Calculations on an O atom (in C9H17N2O3Zr; bonded to C and O; accepting an H bond from O; one of 2 alike) of the adsorbed product of the step O-Zr(C5H5)(NMe2)2* + O3 → O-Zr(NMe2)2(C5H5O3)* (earlier: ZrCp(NMe2)3 binds at O-H and loses NMe2 as HNMe2) on α-cristobalite SiO2 (101) with silanol number αOH = 4.9 nm⁻² (single silanols) (adsorbate coverage of 0.61 per nm²) with r²SCAN ΔSCF on r²SCAN+rVV10 geometries (remark: its lab check passed, but had no case like this; the product may have lower forms) yield an O 1s core-level shift excluding final-state screening, relative to the same line of the substrate of 2.34 eV.